Crystal; Space group; System; Method; Result
InAl3; P-6m2, hexagonal; -; DFT (PBEsol); lowest optical phonon at the zone centre (negative if imaginary) 39.04 cm⁻¹
CrO (chromium monoxide); P42/mmc, tetragonal; biaxially strained by +1.6% in the (001) plane, cell otherwise fixed; SCAN; net magnetic moment 0.00 μB per atom
CaHfO3; Pm-3m; on the lattice of CaTiO3; DFT (PBE); calculated smallest direct gap 3.881 eV
TiTaNbN3; P3m1, trigonal; at 20 GPa; DFT (PBE); density of states within about 0.2 eV of the Fermi level 0.386 states/eV per atom